Calculated properties

* Cs2TiTe2Se (P-1, triclinic): r²SCAN+rVV10 theoretical direct band gap with SOC 0.98 eV
* Sn2SeBrCl (P2/c, monoclinic): r²SCAN+rVV10 theoretical direct band gap with SOC 1.34 eV
* ordered Cs0.5Rb0.5InI3 (R3, rhombohedral): r²SCAN+rVV10 theoretical direct band gap with SOC 0.83 eV
* Mg2AuGaSe4 (I-42m, tetragonal): r²SCAN+rVV10 theoretical direct band gap with SOC 1.29 eV
* LiNbTe3O12 (P2, monoclinic): r²SCAN theoretical direct band gap with SOC 2.57 eV
* BaTeSe (Cc, monoclinic): r²SCAN+rVV10 theoretical direct band gap with SOC 0.75 eV
* C16H11N3PtS4 (P-1, triclinic): r²SCAN+rVV10 theoretical direct band gap with SOC 1.19 eV
* BaAgTeBr (P4/nmm): r²SCAN+rVV10 theoretical direct band gap with SOC 0.99 eV
* HgC2NH2I2 (P-1, triclinic): r²SCAN+rVV10 theoretical direct band gap with SOC 2.49 eV
* ordered CuI0.5Br0.25Cl0.25 (I-42m, tetragonal): r²SCAN theoretical direct band gap with SOC 1.11 eV
* SrCa2PbCl8 (P2/m, monoclinic): r²SCAN+rVV10 theoretical direct band gap with SOC 3.98 eV
* Ba4PbCl10 (R-3m, rhombohedral): r²SCAN+rVV10 theoretical direct band gap with SOC 4.10 eV
* BaCuPaSe4 (P21/m, monoclinic): r²SCAN+rVV10 theoretical direct band gap with SOC 0.38 eV
* Rb6HgSe4 (P63mc, hexagonal): r²SCAN+rVV10 theoretical direct band gap with SOC 1.56 eV
* LaAuSe2 (Pbcm): r²SCAN+rVV10 theoretical direct band gap with SOC 1.49 eV
* ordered MgTe0.5S0.5 (R3m, rhombohedral): r²SCAN+rVV10 theoretical direct band gap with SOC 1.78 eV